First-principles data

According to r2SCAN, SnSi3 (No. 156) has a lattice constant a of 4.025 Å, a lattice constant c of 6.689 Å, a density of 3.592 g/cm³, a mean distance to the nearest neighbour of 2.422 Å, a shortest distance from Si to its first shell of neighbours of 2.362 Å and a longest distance from Si to its first shell of neighbours of 2.607 Å.

At the r2SCAN level, AgCoTe4 (No. 10) shows a lattice constant a of 5.289 Å, a lattice constant b of 3.973 Å, a lattice constant c of 7.409 Å, a density of 7.227 g/cm³, a mean distance to the nearest neighbour of 2.601 Å and a mean distance from Co to its 6 nearest neighbours of 2.585 Å.

At the PBEsol level, delafossite GaCuO2 shows a lattice constant a of 2.967 Å, a lattice constant c of 17.13 Å, a density of 6.304 g/cm³ and a mean distance to the nearest neighbour of 1.879 Å. Experiment gives it a = 2.977, c = 17.171 Å (delafossite) and a density of 6.034 g/cm³ (X-ray).

At the r2SCAN level, In2Ga2PSb3 (P3m1) (-1.6% uniaxial strain along [0001]) shows a lattice constant a of 4.376 Å, a lattice constant c of 14.23 Å, a density of 5.384 g/cm³, a mean distance to the nearest neighbour of 2.639 Å, a shortest distance from In to its first shell of neighbours of 2.544 Å and a longest distance from In to its first shell of neighbours of 2.779 Å.